DFT results

- wurtzite ZnO with Cd on 8.33% of the cation sites, (0001) film at 0% biaxial strain, one quasi-random Zn44Cd4O48 cell: r2SCAN+rVV10 (remark: not checked against measurements) √(C33^D/ρ) 6.25 km s⁻¹
- wurtzite-type GaN with beryllium substituted on 4.17% and silicon on 4.17% of the cation sites, fully relaxed Ga44Be2Si2N48 supercell, one special quasi-random structure: hybrid DFT (HSE06) (remark: not checked against measurements) √(C33^D/ρ) 8.32 km s⁻¹
- wurtzite AlN with Be on 4.17% of the cation sites and Ti on 4.17% of the cation sites, stress-free, one quasi-random Al44Be2Ti2N48 cell: DFT (r2SCAN) √(C33^D/ρ) 10.85 km s⁻¹
- wurtzite-type GaN with calcium substituted on 8.33% and silicon on 8.33% of the cation sites, (0001) growth plane, 0% biaxial strain, disorder represented by a single quasi-random Ga40Ca4Si4N48 supercell: DFT (r2SCAN) (remark: not checked against measurements) √(C33^D/ρ) 7.88 km s⁻¹